DFT results

- P6/mmm HfB2(11-20) on P4/nmm WO3(001): r2SCAN+rVV10 with HSE06 band edges (remark: this method failed a lab check: a barrier's change between two metals on one substrate) Schottky barrier to the conduction band -0.97 eV, Schottky barrier to the valence band 2.64 eV
- Pt3Sn(111) on Ta3N5(110) (pseudobrookite structure): r2SCAN+rVV10 with HSE06 band edges Schottky barrier to the conduction band 0.85 eV
- PtSi–AlGaAs2(001) interface: r2SCAN with HSE06 band edges (remark: this method failed a lab check: a barrier's change between two contacts on one III–V crystal; this method failed a lab check: a barrier's change between two nitrides or other such compounds on Si or Ge) Schottky barrier to the conduction band 0.93 eV, Schottky barrier to the valence band 0.81 eV
- amorphous Ho0.8Zr0.2O1.37N0.15/GaN: r2SCAN with hybrid band edges (remark: a learned potential made the glass; this method failed a lab check: barrier for electrons; 4f levels left out) conduction band discontinuity (insulator relative to the semiconductor) 1.427 eV